Calculations on an O atom (bonded to 1 In, 1 Ga and 1 Zn; 3.59 Å from the defect) at an O vacancy (charge 0; the missing O was bonded to 2 Ga and 1 Zn; nearest metals Ga at 2.1 Å, Ga at 2.4 Å, Zn at 2.6 Å, In at 3.6 Å and In at 3.6 Å) in low-density amorphous InGaZnO$_{4}$ (4.75 g/cm³) with r²SCAN (remark: not checked against measurements; a learned potential made the glass; with the core hole its sign may differ) yield an initial-state contribution to the O 1s binding energy shift from the average over O atoms in the defect-free film of -0.06 eV and an initial-state O 1s core-level binding energy shift relative to the same atom in the defect-free structure of -0.10 eV.

Calculations on thermally activated (plasma-free) ALD of Mo$_{3}$Si on Mo$_{3}$Si(110) with Si termination, half-cycles in the order MoCl$_{5}$, SiH$_{3}$CH$_{3}$ (doses: 10 Pa for 2 s then 100 Pa for 10 s, with 5 s purges) with a mean-field microkinetic model on optB88-vdW//rev-vdW-DF2 (worse than guessing on published processes) (remark: this model missed its lab check; saturation is unsure, as dense layers rebuild the surface; no growth of Mo3Si, with solid C favoured; that may be false, as this functional puts deposition too far uphill) yield a net Mo growth per cycle at 200 °C of 0.00 atoms/nm², a net Si growth per cycle at 200 °C of -0.0069 atoms/nm², a net Mo growth per cycle at 300 °C of 0.00 atoms/nm², a net Si growth per cycle at 300 °C of 0.00 atoms/nm², a net Mo growth per cycle at 400 °C of 0.00 atoms/nm² and a net Si growth per cycle at 400 °C of 0.00 atoms/nm².

Calculations on a Ga atom (neighbours O at 1.84, 1.86 and 1.94 Å; H at 1.58 Å; nearest metal Zn at 2.85 Å; 1.58 Å from the defect) at an O vacancy holding two H (charge 0; as two H on metals; the missing O was bonded to 1 In, 1 Ga and 1 Zn; nearest metals Zn at 1.5 Å, Ga at 2.0 Å, In at 2.2 Å, Ga at 2.8 Å and Zn at 3.7 Å) in a-In–Ga–Zn–O with cation ratio In:Ga:Zn = 2:1:1 with r²SCAN ΔSCF (remark: not checked against measurements; a learned potential made the glass) yield a core-electron binding energy shift ΔCEBE of Ga 2p from the Ga mean in the defect-free film of -0.07 eV.

Calculations on near-interface V_N, Si$_{3}$N$_{4}$ on the polar faces of GaN (3.7 Å deep in a-Si$_{3}$N$_{4}$ on Ga-face GaN (0001), interface 1, 3 Si neighbours, Fermi level at the GaN valence-band maximum, chemical potential from the N$_{2}$ molecule) with r²SCAN (remark: one site in one model; the defect moves or rebonds away from this site; includes a wider rearrangement of the stack; not converged with the cell's size; not checked against measurements) yield a formation energy (q = 0) of 1.04 eV.

With HSE06 on r²SCAN+rVV10 geometries, we obtain for a 4-layer stack of InSe in AbbA CaaC AccA CbbC stacking (sites labeled bottom to top, uppercase for anions and lowercase for cations) (remark: not checked against measurements) a calculated band gap E$_{g}$ of 1.52 eV.

With HSE06 ΔSCF on r²SCAN geometries, we obtain for chlorine incorporated on the oxygen sublattice next to nitrogen incorporated on the oxygen sublattice in alpha-alumina (space group R$\bar{3}$c) (charge 0, atom: Al with 4 O at 1.78 to 2.10 Å, 1 N at 1.90 Å and 1 Cl at 2.28 Å, 1.9 Å from the defect) (remark: such values missed their lab check, which had only other elements) an Al 2p XPS chemical shift relative to the defect-free host of -0.47 eV.

Calculations on Ru/1H-MoSe$_{2}$ free-standing monolayer with a four-Se vacancy cluster made of two adjacent empty columns (one Ru atom) with r²SCAN+rVV10 (remark: this method missed its lab check) yield a binding energy at the most stable site, relative to the free atom (positive = bound) of 5.77 eV, a saddle-point energy for permeation relative to the free atom of -4.72 eV, an E$_{f}$ at the lowest-energy site (μ_Ru = bulk Ru) of 0.90 eV, an E$_{TS}$ for penetration vs. bulk Ru of 1.95 eV, an energy at the most stable site relative to an adatom on the pristine sheet of -3.30 eV and an energy of the penetration transition state referenced to the adatom on the pristine sheet of -2.25 eV.

With r²SCAN-D4/SMD//B3LYP-D4, we obtain for Ge-O bond breaking by F⁻(aq) in GeO$_{2}$ modeled as a Ge(OH)F$_{2}$-OGe(OH)$_{3}$ cluster (3 additional explicit water molecules, 1 M etchant, associative pathway, not the lowest path found) (remark: this method missed its lab check) a Gibbs free energy of activation ΔG‡ at 25 °C for the greatest climb from the reactants or any previously reached minimum of 35.7 kJ mol⁻¹.

Calculations on a shorted capacitor of tetragonal (P4mm) PbTiO3 (001) between Pt(001) electrodes (17 cation planes thick, ending in TiO2, fcc Pt strained to fit the film, abrupt single-domain model, with Hf in place of all the outermost cations at its top interface, polarized toward the top interface, planes counted from the interface that the polarization points away from) with r²SCAN+rVV10 (remark: not checked against measurements) yield an average Bader charge of the cations in cation plane 13 of 2.28 e, an average Bader charge of the cations in cation plane 14 of 1.42 e, an average Bader charge of the cations in cation plane 15 of 2.28 e, an average Bader charge of the cations in cation plane 16 of 1.44 e and an average Bader charge of the cations in cation plane 17 of 2.48 e.

Calculations on wurtzite ZnO with Mg on 33.3% of the cation sites (stress-free, one quasi-random Zn32Mg16O48 cell, single domain) with r²SCAN+rVV10 (remark: this method missed its lab check) yield a d$_{33}$ of 15.2 pm/V, a d$_{31}$ of -7.0 pm/V, a d$_{15}$ of -11.4 pm/V and a film piezoelectric modulus d33,f under substrate clamping, along c of 7.35 pm/V.

Calculations on the reaction O-H* + Ru(EtCp)2 → O-Ru(EtCp)* + EtCpH (Ru(EtCp)2 = bis(ethylcyclopentadienyl)ruthenium) at a full inhibitor layer of bis(dimethylamino)dimethylsilane (bound by SiMe2(NMe2)2 + H* → SiC4H12N* + C2H7N; 2.1 per nm²), less one molecule per cell, on amorphous SiO$_{2}$ with 4.1 OH per 100 Å² of surface (in-plane cell area 1.45 nm², pressure of the gas 10 Pa) with transition-state theory on r²SCAN+rVV10 (remark: not checked against measurements; one patch of a glass that a learned potential made; the reference layer relaxed to a lower form; the slab has a lower form; with estimated vibrations) yield a log10(k$_{des}$/s⁻¹) of the gaseous product at 250 °C of 3.5 and a log10 of the reaction probability per surface collision at 250 °C of -23.3.

Calculations on gallium-doped wurtzite Al$_{0.67}$Sc$_{0.33}$N (16.7% of cation sites) ((0001) film, ε$_{xx}$ = ε$_{yy}$ = +2%, single SQS cell (Al$_{24}$Sc$_{16}$Ga$_{8}$N$_{48}$)) with r²SCAN+rVV10 (remark: this method missed its lab check) yield an electromechanical coupling factor kt² of 28.9 %.

Calculations on ruthenium incorporated on the titanium sublattice in tetragonal barium titanate with r²SCAN with HSE06 band edges (remark: the perfect host is probably unstable at 0 K; a charge may not be stable; such peaks were too low in GaN) yield an emission peak energy for radiative hole capture in charge state 0 of 1.28 eV.

With scalar-relativistic LDA, we obtain for an isolated pair of neutral Y and In atoms (lowest electronic state found, head-on collision, by centre-of-mass energy) (remark: not checked against measurements) a r$_{min}$(E = 1 eV) of 2.171 Å, a r$_{min}$(E = 3 eV) of 2.026 Å, a r$_{min}$(E = 10 eV) of 1.778 Å, a r$_{min}$(E = 30 eV) of 1.503 Å, a r$_{min}$(E = 100 eV) of 1.192 Å and a r$_{min}$(E = 300 eV) of 0.932 Å.

With ωB97M-V//ωB97X-D3(BJ), we obtain for the gas-phase reaction Ti(NH$_{3}$)⁺ → Ti + NH$_{3}$⁺ (remark: not checked against measurements; a ground state's spin is unsure) a fragmentation energy at 0 K of 5.47 eV.

Calculations on gaseous SiF2(OMe) (name: difluoro(methoxo)silicon) with r²SCAN-D4//ωB97X-D3(BJ) (remark: not checked against measurements) yield a vertical IE of 9.38 eV, an adiabatic IE of 8.00 eV, an EA_v of 0.96 eV, an electron affinity (adiabatic) of 1.81 eV and a first VDE of the corresponding monoanion of 2.67 eV.